Computed values

compound & method & remark & result \\
\hline
Pbca HfO2(010) on Pnma YScO3(110) & r²SCAN+rVV10 & - & work of separation 2.86 J m⁻²; shortest interatomic distance across the interface 1.97 Å; interface dipole 0.89 eV \\
MoTe2(001) (P21/m)/SmRh(110) (Pm-3m) interface & r²SCAN+rVV10 & - & work of separation 1.43 J m⁻²; shortest interatomic distance across the interface 2.64 Å; Φ(MoTe2) − Φ(SmRh) 1.24 eV \\
SnO2-terminated cubic perovskite-structured BaSnO3(001)/Tl(0001) interface & r²SCAN+rVV10 & this method failed a lab check: a work of adhesion's change between two substrates & work of separation 0.98 J m⁻²; work of adhesion (limited to the metal's work of cohesion) 0.94 J m⁻²; contact angle θ 0 ° \\
BiVO4(010) (Pbcn)/MgGeN2(010) (Pna21) interface & r²SCAN+rVV10 & - & work of separation 1.68 J m⁻²; shortest interatomic distance across the interface 1.81 Å; interface dipole 1.28 eV \\